ZrNH (space group F-43m) was studied in r2SCAN, where its wavenumber of the lowest-lying optical phonon at the Brillouin zone centre (negative if imaginary) equals 350.4 1/cm.
Li2PbGeS3Se (space group Cm) (-1% biaxial strain in the (010) plane) was studied in r2SCAN, where its mean high-frequency relative permittivity equals 7.027 and its directionally averaged long-wavelength refractive index equals 2.651.